First-principles data

According to r²SCAN+rVV10, the reaction Si-Si + H2O → Si-OH + H-Si of one molecule with one Si-Si bond in Si-rich a-SiN:H with 13 at.% H (Si52N56H16 model) (at one 2.6 Å bond picked for a low transition state, with the attacked Si bonded to 2 N and 2 Si, and the leaving Si to 1 N and 3 Si at angles of 109°, 112° and 126° to the bond) (remark: the glass is a bond-switching model) has a calculated supercell bandgap at the Γ point prior to insertion of the molecule of 2.65 eV, a calculated Γ-point band gap of the supercell in the pre-reaction complex of 2.66 eV, a calculated Γ-point band gap of the cell at the transition state of 2.25 eV and a calculated zone-centre energy gap of the cell at the product geometry of 2.78 eV. At the HSE06 on r²SCAN geometries level, a Zn atom (bonded to 4 O; 3.98 Å from the defect) (the higher in coupling of 2 such) at interstitial H (charge +1; as a hydroxyl; nearest metals Zn at 2.3 Å, In at 2.6 Å, In at 2.8 Å, In at 2.9 Å and Zn at 3.2 Å) in amorphous In-Zn oxide (In:Zn = 1:2) (remark: such values missed their lab check; a learned potential made the glass) shows a ⁶⁷Zn quadrupole coupling C_Q (eQV_zz/h) of 32.3 MHz. According to LAK on r²SCAN geometries, heavily aluminum-doped 4H-SiC (P6_3mc) with 1.56% silicon-site substitution (7.6×10²⁰ cm⁻³) (periodic array of neutral dopants, site beside 4 C (hexagonal), at the undoped r2SCAN lattice, site symmetry 3m, no spin-orbit coupling) (remark: the same calculation in HSE06 missed its lab check; another form is close in energy, and other methods may prefer it) has a hole conductivity effective mass of 1.17 m0 and an unscreened plasma frequency of 0.945 eV. According to HSE06 ΔSCF, an O atom (bonded to 2 Si at 1.62 Å with an angle of 132°; 3.8 Å from the defect's centre; 3.0 Å into the amorphous SiO2 from the interface) at a Si dangling bond (backed by three Si, a model of the Pb1 centre) with added Cl (charge 0; at the interface) in a stack of (001)Si/SiO2 structure (remark: atoms' shifts narrowly missed their lab check; one small model of the interface) has an O 1s core-electron binding energy shift (ΔCEBE), zeroed at the interior average of the amorphous SiO2 film without the defect of -0.34 eV. According to DFT (r2SCAN), an Al atom occupying an Ti site in amorphous Ti47N33O20 (mean over sites) (remark: not checked against measurements; a learned potential made the glass) has a substitutional energy with respect to bulk aluminum and bulk titanium of 1.76 eV. According to DFT (r2SCAN), Ca_Ga at the (0001) extrinsic stacking fault in GaN (gallium nitride) (space group P63mc) (charge -1) (remark: not checked against measurements) has a dopant segregation energy at the site closest to the fault plane, taken from the side of the polar fault with the lower dopant energy, negative values meaning segregation is favored of 0.369 eV and a dopant segregation energy at the most favorable site near the fault, taken from the side of the polar fault with the lower dopant energy, negative values meaning segregation is favored of 0.171 eV. At the HSE06-D3(BJ)//r²SCAN+rVV10 level, the reaction SiH2CH3* → SiH(CH3)* + H* (decomposition of an adsorbed fragment; the group's H moves to a surface Si atom that is bonded to its site, and its Si atom bonds to a surface Si atom that is bonded to its site) at neighbouring atoms of two dimers in one row (Si-SiH2CH3 and Si-H) on Si(001) 2×1 surface without co-adsorbates (2.36 nm² cell) (remark: not checked against measurements; a bare dimer is flat rather than buckled in some state; a structure isn't fully relaxed; its electronic state is in doubt) shows a reaction energy into the product at the optimal site identified of -0.80 eV. At the LAK on r²SCAN geometries level, an O atom (bonded to 2 In, 1 Ga and 1 Zn; 3.51 Å from the defect) at an O vacancy holding one H (charge +1; as H on metal; the missing O was bonded to 1 In, 1 Ga and 2 Zn; nearest metals Zn at 1.9 Å, Zn at 2.0 Å, Ga at 2.9 Å, Ga at 3.0 Å and In at 3.7 Å) in amorphous In-Ga-Zn oxide (In:Ga:Zn = 4:2:3) (remark: such values missed their lab check; a learned potential made the glass; includes a lasting rearrangement of the glass) shows a ¹⁷O quadrupolar coupling constant C_Q of 2.57 MHz.